Calculated properties

Task: estimate the PBEsol+SOC result for the (110) surface of FeCo4Al5 (P4/mmm) (4.0 Å film).
Answer: work function φ 4.71 eV

Task: estimate the DFT (LDA) result for marcasite-type ruthenium dinitride.
Answer: density of states within about 0.4 eV of the Fermi energy 0.530 states/eV per atom

Task: estimate the hybrid DFT (HSE06) result for a (010)-oriented monoclinic Al₂NP surface (Cm, no. 8) (film thickness 3.5 Å).
Answer: average nearest-neighbor distance ⟨d_NN⟩ 1.920 Å, vertical distance between the film's topmost and bottommost nuclei 3.240 Å and smallest interatomic separation 1.789 Å

Task: estimate the PET-OMat-S (machine-learned potential) result for a neutral Y-site vacancy (site 1 of 3) in tetragonal Ag₄MgY₃ (P4/mmm, no. 123) (32-atom supercell, elemental reference states).
Answer: formation energy E_f 1.58 eV

Task: estimate the MGGAC result for hexagonal Ga₃PdSr₂ (P6̄m2, no. 187).
Answer: density of states within about 0.4 eV of the Fermi energy 0.550 states/eV per atom

Task: estimate the mBEEF result for an Au dopant on a Ni site (site 5 of 5) in trigonal Co₂Ni₅Pd₇ (P3m1, no. 156) (20% Au substitution).
Answer: density of states within about 0.4 eV of the Fermi energy 0.902 states/eV per atom, near-E_F spin polarization -55.22 %, total spin magnetic moment of the cell 9.607 μB and maximum spin magnetic moment on a single atom 2.107 μB

Q: What does DFT (PBEsol) give for YNiCuSi2 (I-4m2)?
A: The density of states within about 0.2 eV of the Fermi energy is 0.384 states/eV per atom.

Q: What does DFT (PBEsol) give for a (010)-oriented monoclinic Si₄Ti₃Zr₂ surface (P2₁/c, no. 14) (film thickness 13.5 Å)?
A: The work function φ is 3.33 eV.

Q: What does hybrid DFT (HSE06) give for a (100)-oriented monoclinic Ni₅Pd₂Pt₂ surface (C2/m, no. 12) (film thickness 15.6 Å) (remark: doubtful: it includes the strain energy of another functional's geometry)?
A: The surface energy γ is 1.76 J/m^2.

Q: What does DFT (r2SCAN) give for a (001)-oriented film of F₆GaNb (~13 Å thick, indexed on the ordered crystal's axes, outermost F replaced by Br)?
A: The conduction band minimum below the vacuum level is 4.41 eV.

Task: estimate the DFT (PBEsol) result for tetragonal AuGaMg₂Sr (I4mm, no. 107).
Answer: incompressibility 50 GPa

Task: estimate the r2SCAN+rVV10 result for the (100) surface of LaCoNiP2 (I-4m2) (3.8 Å film).
Answer: density of states within about 0.2 eV of the Fermi energy 0.353 states/eV per atom and maximum spin magnetic moment on a single atom 0.000 μB

Q: What does BEEF-vdW give for NiHg4 (Im-3m)?
A: The density of states within about 0.4 eV of the Fermi energy is 0.299 states/eV per atom.

Task: estimate the DFT (PBEsol) result for rhombohedral As₄Ga₂In₃Sb (R3m, no. 160).
Answer: lowest Γ-point phonon frequency excluding acoustic modes (imaginary reported as negative) 27.36 cm⁻¹

Q: What does mBEEF give for an O dopant on a N site (next to 1 In and 3 Zn) in orthorhombic Ge₃In₂N₈Zn₃ (Cmm2, no. 35) (on 1 of 16 sublattice sites)?
A: The density of states within about 0.4 eV of the Fermi energy is 0.079 states/eV per atom.

Q: What does MS0 give for a neutral Ti vacancy in FeTi2O5 (P-1) (32-atom cell, from the pure elements) (remark: doubtful: it includes the strain energy of another functional's geometry)?
A: The formation energy E_f is 7.10 eV.

Task: estimate the MACE-MPA-0 (machine-learned potential) result for tetragonal Ag₂AlGaO₄ (I4̄, no. 82) (remark: doubtful: the cell is unstable against strain in DFT).
Answer: modulus of rigidity (Hill average) 17.10 GPa, Young's modulus (Voigt–Reuss–Hill average) 48.39 GPa, C11 116.7 GPa, C12 100.3 GPa, C13 80.29 GPa and C33 103.7 GPa

Q: What does DFT (PBEsol) give for a (110)-oriented film of CoIr₂ (approximately 9 Å thick, {100} in cubic notation, with iron replacing the outermost cobalt)?
A: The work function φ is 5.38 eV.

Q: What does DFT (PBEsol) give for a (101̄0)-oriented hexagonal Cu₂Hf₃PtZn₃ surface (P6̄2m, no. 189) (film thickness 17.7 Å)?
A: The density of states within about 0.2 eV of the Fermi energy is 0.868 states/eV per atom.

Q: What does hybrid DFT (HSE06) give for AlSb (P42/mnm)?
A: The theoretical band-gap energy is 1.35 eV.
In experiments on AlSb (F-43m), the band gap is 1.6 eV (300 K).

Q: What does DFT (PBEsol) give for a (110)-oriented tetragonal Al₃CuRu surface (I4mm, no. 107) (film thickness 6.6 Å)?
A: The work function φ is 4.63 eV.

Task: estimate the PBEsol+DMFT result for Mn6Co2Al7Ge (Amm2) (close pair).
Answer: maximum long-time d-shell magnetic moment in the paramagnetic phase 2.646 μB and largest unscreened (instantaneous) d-shell local moment 3.030 μB

Task: estimate the DFT (PBEsol) result for a (001)-oriented cubic CmAs surface (Fm3̄m, no. 225) (film thickness 11.6 Å).
Answer: density of states within about 0.2 eV of the Fermi energy 0.176 states/eV per atom and maximum spin magnetic moment on a single atom 6.663 μB

Q: What does r2SCAN+rVV10 give for Y5NiSe4 (I4/m)?
A: The V/N is 23.5 Å3/atom.